Interstitial Au in low quartz (silicon(IV) oxide) (charge +2, spin 1/2, about C2 symmetry) was studied in DD-PBE0 on HSE06 geometries, where its summed spin population Σρ(Au) equals 0.67 electrons, its summed spin population Σρ(O) equals 0.34 electrons and its summed spin population Σρ(Si) equals -0.01 electrons. The reaction MoO2Cl2 → MoO2Cl* + Cl* at a full inhibitor layer of aniline (bound by aniline → C6H6N* + ½ H2; 4.5 per nm²), less one molecule per cell, on clean (100) surface of TiN (1.78 nm² cell) was studied in rev-vdW-DF2//r2SCAN+rVV10 (remark: not checked against measurements), where its energy of the transition state with respect to the separated reactants equals -2.74 eV, its activation energy E_a referenced to the adsorbed state equals 0.72 eV, its TS energy on the inhibited surface relative to that on the uninhibited surface, each at its best site equals 0.51 eV and its reaction energy to the adsorbed products, relative to the separated reactants equals -2.74 eV. extra H atom at an interstitial site near the amorphous HfO2/amorphous InGa3Zn2O8 interface (0.2 Å into the amorphous InGa3Zn2O8 from interface 1, bonded to 1 O at charge +1, bonded to 1 Hf + 1 Zn at charge -1) was studied in HSE (remark: one site in one model; this method missed its lab check), where its Fermi contact coupling of 1H at the atom carrying the most spin, charge state 0 equals 1235.2 MHz. Within PBE0-D3(BJ)//ωB97X-D3(BJ), the homogeneous gas reaction in which RhCl3 and BH3 swap ligands to yield RhHCl2 and BH2Cl (remark: not checked against measurements; a ground state's spin is unsure; part of the path wasn't followed, so the barrier may be higher) is found to have a relative enthalpy ΔH of the singlet TS in step 1 of 2 at 298 K (separated reactants as zero) of -148.3 kJ mol⁻¹. The reaction Ru(tmm)(CO)3 → Ru(tmm)(CO)2* + CO (Ru(tmm)(CO)3 = tricarbonyl(trimethylenemethane)ruthenium) at a full inhibitor layer of (dimethylamino)trimethylsilane (bound by SiMe3(NMe2) + H* → SiC3H9* + C2H7N; 2.8 per nm²), less one molecule per cell, on native copper oxide modeled as Cu2O(100) with 5.6 bridging OH nm⁻² (1.43 nm² cell, gas at 10 Pa) was studied in transition-state theory on r2SCAN+rVV10 (remark: not checked against measurements; with estimated vibrations), where its activation energy of the reaction from the adsorbed state, from the local Arrhenius slope at 250 °C equals 1.68 eV, its log10 of the attempt frequency for reaction from the adsorbed state in s⁻¹ at 250 °C equals 11.9, its lg(k/s⁻¹) for the reaction starting from the adsorbed state, 250 °C equals -4.3, its lg(k_rev/s⁻¹), T = 250 °C equals 8.6 and its log10 of the reactive uptake coefficient at 250 °C equals -15.5. Within r²SCAN, V_O defect in amorphous In-Ga-Zn oxide, In/Ga/Zn = 2/1/3 (162-atom sample no. 1, Fermi level at the conduction band minimum, against ½O2) (remark: a learned potential made the glass; not checked against measurements; the neutral vacancy may ionise in a larger cell) is found to have a defect formation energy at the lowest-energy site, q = 0 of 2.39 eV. A C atom (bonded to 2 H, C and Si) of intact adsorbed Si(nPr)Cl3 on hydroxylated m-HfO2(-111) with terminal and bridging OH coverages of 2.3 and 2.3 nm⁻² (coverage 0.76 per nm²) was studied in r2SCAN+rVV10 (remark: at best metastable, as a reacted form is lower), where its d_C-H equals 1.09 angstrom, its carbon–carbon bond length equals 1.54 angstrom, its d_C-Si equals 1.86 angstrom and its height relative to the topmost heavy atom of the surface before adsorption equals 3.2 angstrom. Within ωB97M-V//ωB97X-D3(BJ), dissociative electron ionisation of an isolated TaF3Cl molecule giving neutral TaF3, Cl⁺ and 2 outgoing electrons (remark: not checked against measurements) is found to have a reaction threshold energy from thermochemistry at 0 K of 17.06 eV. the reaction Ru(C6H6)(tmm)* → Ru(C6H6)* + tmm* on Ru(0001) (tmm: trimethylenemethane) was studied in r2SCAN+rVV10//rev-vdW-DF2 (remark: the same calculation in rev-vdW-DF2 missed its lab check; the path may rise further; only an estimate, as no saddle converged), where its activation barrier relative to the adsorbed reactant equals 1.81 eV and its apparent activation energy relative to the gas-phase reactant equals -0.29 eV. Within rev-vdW-DF2, the Br_Zr defect 4.3 Å beneath the Si-terminated (021) surface of ZrSi2 (axes c < a < b, Br relaxes off the site) (remark: this method missed its lab check on pure metals; metastable, as a structure with a displaced host atom lies lower) is found to have an E_sub (Br from HBr(g) − ½H2(g), Zr to Zr(s)) of 5.97 eV. Within LAK on r2SCAN geometries, an O atom (neighbours Ga at 1.84 Å (which has 4 O), Zn at 2.04 Å (5 O), In at 2.15 Å (5 O), In at 2.50 Å (5 O); 2.38 Å from the defect) at an O vacancy holding one H (charge +1; as H on metal; the missing O was bonded to 3 Ga and 1 Zn; nearest metals Ga at 2.1 Å, Zn at 2.2 Å, Ga at 2.4 Å, Ga at 2.5 Å and Ga at 3.1 Å) in InGaZnO4 (amorphous, low density, 5.53 g/cm³) (remark: such values missed their lab check; a learned potential made the glass; the structure isn't a minimum in HSE06) is found to have a ¹⁷O quadrupole coupling constant (C_Q) of 3.36 MHz and an EFG asymmetry parameter η of 0.68. Within harmonic transition-state theory on r2SCAN+rVV10//rev-vdW-DF2, the surface step Al(Me-amd)(CH3)2* → Al(CH3)2* + Me-amd* on the Al/Sc-terminated Al3Sc(111) surface (Me-amd: N,N'-dimethylacetamidinate) (remark: the same calculation in rev-vdW-DF2 missed its lab check on barriers) is found to have a log10 of the forward rate constant in s⁻¹ at 200 °C of 8.5, a log10 of the forward rate constant in s⁻¹ at 300 °C of 9.2, a log10 of the forward rate constant in s⁻¹ at 400 °C of 9.6, a common logarithm of the rate constant of the back reaction in s⁻¹ per site, at 300 °C and unit coverages of 5.5 and a reactive sticking coefficient at 300 °C (log10) of -0.5.